First-principles data

An O atom (bonded to 1 In and 3 Zn; 2.88 Å from the defect) at an O vacancy (charge +2; the missing O was bonded to 1 In, 1 Ga and 1 Zn; nearest metals Zn at 2.2 Å, Ga at 2.5 Å, In at 2.7 Å, Ga at 3.2 Å and In at 3.4 Å) in melt-quenched amorphous InGaZnO₄ (quench rate 3 K/ps) was studied in LAK on r²SCAN geometries (remark: such values missed their lab check; a learned potential made the glass), where its nuclear quadrupole coupling constant C_Q of ¹⁷O equals -2.40 MHz.
Within LAK on r²SCAN geometries, an O atom (bonded to 1 In, 1 Ga and 1 Zn; 2.92 Å from the defect) at an O vacancy (charge 0; the missing O was bonded to 2 Ga and 2 Zn; nearest metals Ga at 1.4 Å, Ga at 1.6 Å, Zn at 2.1 Å, Zn at 2.5 Å and Zn at 3.3 Å) in a-In–Ga–Zn–O with cation ratio In:Ga:Zn = 1:3:6 (remark: such values missed their lab check; a learned potential made the glass) is found to have a nuclear quadrupole coupling constant C_Q of ¹⁷O of -4.59 MHz.
Within HSE06 on r²SCAN geometries, an O atom (bonded to 2 In and 1 Zn; 3.26 Å from the defect) at an O vacancy (charge 0; the missing O was bonded to 3 Ga; nearest metals Ga at 1.6 Å, Ga at 1.6 Å, Ga at 2.4 Å, Ga at 3.2 Å and Zn at 3.4 Å) in amorphous In-Ga-Zn oxide (In:Ga:Zn = 1:2:1) (remark: such values missed their lab check; a learned potential made the glass) is found to have a nuclear quadrupole coupling constant C_Q of ¹⁷O of 5.68 MHz.
Within HSE06 on r²SCAN geometries, an O atom (bonded to 1 In, 1 Ga and 2 Zn; 2.85 Å from the defect) at an O vacancy holding two H (charge +2; as one H on metal and a hydroxyl; the missing O was bonded to 2 In and 2 Zn; nearest metals Zn at 1.9 Å, In at 2.2 Å, In at 2.2 Å, Zn at 2.6 Å and Zn at 3.5 Å) in a-In–Ga–Zn–O with cation ratio In:Ga:Zn = 2:1:1 (remark: such values missed their lab check; a learned potential made the glass) is found to have a nuclear quadrupole coupling constant C_Q of ¹⁷O of -2.59 MHz.
Within HSE06 on r²SCAN geometries, an O atom (bonded to 3 In and 1 Ga at 1.97 to 2.25 Å) in amorphous indium gallium oxide with an atomic In:Ga ratio of 2:1 (non-defective cell, melt-quench realization 2) (remark: such values missed their lab check; a learned potential made the glass) is found to have a nuclear quadrupole coupling constant C_Q of ¹⁷O of 2.29 MHz.
Within r2SCAN, an O atom (bonded to 2 In and 2 Zn; 3.02 Å from the defect) at an O vacancy (charge 0; the missing O was bonded to 3 In and 1 Zn; nearest metals In at 1.5 Å, Zn at 1.8 Å, In at 2.3 Å, In at 2.9 Å and Zn at 3.3 Å) in a-In–Ga–Zn–O with cation ratio In:Ga:Zn = 5:1:6 (remark: such values missed their lab check; a learned potential made the glass) is found to have a nuclear quadrupole coupling constant C_Q of ¹⁷O of 3.78 MHz and an asymmetry parameter η of the electric field gradient tensor of 0.64.
Within HSE06 on r²SCAN geometries, an O atom (bonded to 2 In and 2 Ga; to 2 In and 1 Ga without the defect; 2.37 Å from the defect) at interstitial H (charge -1; as H on metal; nearest metals In at 1.8 Å, In at 1.9 Å, Ga at 2.8 Å, Ga at 3.0 Å and Ga at 3.7 Å) in amorphous indium gallium oxide with an atomic In:Ga ratio of 3:1 (remark: such values missed their lab check; a learned potential made the glass; usually not the lowest form at this charge) is found to have a nuclear quadrupole coupling constant C_Q of ¹⁷O of -1.44 MHz.
An O atom (bonded to 1 In, 1 Ga and 2 Zn; 3.85 Å from the defect) at interstitial H (charge -1; as a hydroxyl; nearest metals Zn at 2.6 Å, In at 2.7 Å, In at 2.7 Å, In at 2.8 Å and Zn at 3.0 Å) in a-In–Ga–Zn–O with cation ratio In:Ga:Zn = 2:1:2 was studied in r2SCAN (remark: such values missed their lab check; a learned potential made the glass; metals trap two of the electrons, and in HSE06 such forms are almost never as stable as charge +1; includes a lasting rearrangement of the glass), where its nuclear quadrupole coupling constant C_Q of ¹⁷O equals -2.37 MHz and its asymmetry parameter η of the electric field gradient tensor equals 0.86.
Within HSE06 on r²SCAN geometries, an O atom (bonded to 4 In; 3.43 Å from the defect) at an O vacancy (charge 0; the missing O was bonded to 3 In; nearest metals In at 1.8 Å, In at 1.8 Å, In at 2.5 Å, In at 3.4 Å and In at 3.7 Å) in amorphous In2O3 (remark: such values missed their lab check; a learned potential made the glass) is found to have a nuclear quadrupole coupling constant C_Q of ¹⁷O of -2.92 MHz.
Within r²SCAN with semicore states, an O atom (bonded to 3 In and 1 Zn at 1.98 to 2.31 Å) in amorphous indium zinc oxide with an atomic In:Zn ratio of 1:3 (non-defective cell, melt-quench realization 2) (remark: such values missed their lab check; a learned potential made the glass; the sign means little, as η is near 1) is found to have a nuclear quadrupole coupling constant C_Q of ¹⁷O of 1.60 MHz.
Within r2SCAN, an O atom (bonded to 3 In; 2.86 Å from the defect) at an O vacancy holding one H (charge -1; as H on metal; the missing O was bonded to 3 In and 1 Ga; nearest metals Ga at 1.6 Å, In at 1.7 Å, In at 2.3 Å, In at 2.5 Å and Ga at 3.7 Å) in a-In–Ga–Zn–O with cation ratio In:Ga:Zn = 3:2:1 (remark: such values missed their lab check; a learned potential made the glass; it may ionize in a larger cell; metals trap two of the electrons, and in HSE06 such forms are almost never as stable as charge +1) is found to have a nuclear quadrupole coupling constant C_Q of ¹⁷O of 5.75 MHz and an asymmetry parameter η of the electric field gradient tensor of 0.40.
An O atom (bonded to 4 Zn at 1.91 to 2.13 Å) in amorphous indium zinc oxide with an atomic In:Zn ratio of 1:2 (non-defective cell, melt-quench realization 2) was studied in HSE06 on r²SCAN geometries (remark: such values missed their lab check; a learned potential made the glass), where its nuclear quadrupole coupling constant C_Q of ¹⁷O equals 3.31 MHz.
An O atom (bonded to 1 In, 1 Ga and 2 Zn; 2.82 Å from the defect) at interstitial H (charge +1; as a hydroxyl; nearest metals Zn at 2.3 Å, Zn at 2.5 Å, In at 2.7 Å, Ga at 2.9 Å and Ga at 3.0 Å) in a-In–Ga–Zn–O with cation ratio In:Ga:Zn = 2:2:1 was studied in HSE06 on r²SCAN geometries (remark: such values missed their lab check; a learned potential made the glass; includes a lasting rearrangement of the glass), where its nuclear quadrupole coupling constant C_Q of ¹⁷O equals 2.70 MHz.
An O atom (bonded to 2 In and 2 Zn; 3.86 Å from the defect) at interstitial H (charge -1; as H on metal; nearest metals Zn at 1.7 Å, Ga at 1.7 Å, Zn at 2.8 Å, Zn at 2.9 Å and Ga at 3.1 Å) in a-In–Ga–Zn–O with cation ratio In:Ga:Zn = 5:1:3 was studied in HSE06 on r²SCAN geometries (remark: such values missed their lab check; a learned potential made the glass; usually not the lowest form at this charge; includes a lasting rearrangement of the glass), where its nuclear quadrupole coupling constant C_Q of ¹⁷O equals 2.68 MHz.
Within r2SCAN, an O atom (bonded to 2 In and 2 Zn; 2.70 Å from the defect) at interstitial H (charge -1; as H on metal; nearest metals In at 1.7 Å, Zn at 2.4 Å, Zn at 2.4 Å, Zn at 2.5 Å and In at 2.8 Å) in a-In–Ga–Zn–O with cation ratio In:Ga:Zn = 3:1:2 (remark: such values missed their lab check; a learned potential made the glass; usually not the lowest form at this charge) is found to have a nuclear quadrupole coupling constant C_Q of ¹⁷O of -2.32 MHz and an asymmetry parameter η of the electric field gradient tensor of 0.82.
An O atom (bonded to 1 In and 3 Zn; 3.78 Å from the defect) at interstitial H (charge -1; as a hydroxyl; nearest metals Zn at 2.3 Å, In at 2.6 Å, Ga at 2.7 Å, In at 2.8 Å and Ga at 2.8 Å) in a-In–Ga–Zn–O with cation ratio In:Ga:Zn = 1:1:4 was studied in HSE06 on r²SCAN geometries (remark: such values missed their lab check; a learned potential made the glass; it may ionize in a larger cell; metals trap two of the electrons, and in HSE06 such forms are almost never as stable as charge +1), where its nuclear quadrupole coupling constant C_Q of ¹⁷O equals 3.18 MHz.